DFT results

1. V_O with 2 added H near the m-HfO2(001)/a-SiO2 interface, 1.5 Å into the monoclinic HfO2 from interface 1: HISS (remark: one site in one model; the same calculation in HSE06 missed its lab check) defect level (+2/0) measured from the valence band edge of monoclinic HfO2 4.39 eV, defect level (0/-1) measured from the valence band edge of monoclinic HfO2 5.85 eV, defect level (-1/-2) measured from the valence band edge of monoclinic HfO2 6.32 eV